Calculated properties

scalar-relativistic r2SCAN predicts that an isolated Ti⁰–Ni⁰ atom pair (lowest state found, repulsive part of V(R), classical collision of moving Ti with stationary Ni, lab-frame projectile energy) (remark: not checked against measurements) has a Sn(E = 182 eV) of 268 eV Å², a Sn(E = 545 eV) of 497 eV Å², a Sn(E = 1816 eV) of 904 eV Å² and a Sn(E = 5447 eV) of 1400 eV Å².